{"formula": "hydroxylated (101) face of α-cristobalite SiO2 with 4.9 OH nm⁻² present as single silanols", "case": "band of the Si-O stretch of OH bonded to Si (one mode per cell) at the reacting site after the step La-O-H* + Hf(NMe2)4 → La-O-Hf(NMe2)3* + HNMe2 (earlier: LaCp3 binds at O-H and loses Cp as CpH, then H2O replaces the grafted group's Cp with OH, releasing CpH (twice)), supercell cross-section 1.6 nm²", "xc": "rev-vdW-DF2", "remark": "other bonds also changed, which the equation doesn't show; the product may have lower forms", "mean length of the stretching bonds [Å]": 1.655}
{"formula": "hydroxylated (-111) face of monoclinic-phase HfO2 bearing 2.3 terminal and 2.3 bridging OH groups per square nanometer", "case": "C atom (bonded to O and 2 C; one of 2 alike) of intact adsorbed 2,2,6,6-tetramethyl-3,5-heptanedione (enol), surface coverage 0.57 nm⁻²", "xc": "PBEsol ΔSCF on r2SCAN+rVV10 geometries", "remark": "not checked against measurements; at best metastable, as a reacted form is lower; less sure, as electrons probably drifted into a level that the hole pulls down", "core-level C 1s binding-energy shift (relative to C bonded to O and 2 C in gaseous Hthd, a mean over 2 such atoms) [eV]": 0.13}